PBEsol ΔSCF on r²SCAN+rVV10 geometries gives a surface Hf atom (bonded to 6 O, and to O of the adsorbate; 1.3 Å below the adsorbate-free surface's top heavy atom; one of 2 alike) beside intact adsorbed Si(OEt)4 on clean monoclinic HfO$_2$(-111) surface (coverage 0.76 per nm²) (remark: its lab check passed, but had no case like this; its calibration, in a metal, may not carry over; less sure for a transition metal in a compound) a Hf 4f7/2 core-level binding energy (CLBE, from the surface's pre-adsorption vacuum level, aligned to one measured peak) of 21.43 eV.